Simulation summary

Mn substituting for Al at the Σ5 (210)[001] symmetric tilt grain boundary in CsCl-type NiAl, substituting for Al 1.9 Å from the boundary plane, one solute atom per 0.73 nm² by r²SCAN (remark: not checked against measurements) → ΔE_seg from a substitutional site in bulk NiAl (negative = attractive) -0.16 eV